DFT results

We ran DFT (PBEsol) on a bromine dopant on a chlorine site (BrCl) in Am1 Cl1 O1 (space group P4/nmm) (1/8 substitution) and found that its substitution energy E_sub is 0.48 eV.

We ran PET-MAD-S 1.6 (machine-learned potential) on a tellurium dopant on a selenium site (TeSe) (4-fold site) in Co4 Ga1 Se8 (space group I-4m2) (1/16 substitution) and found that its substitution energy E_sub is 0.62 eV.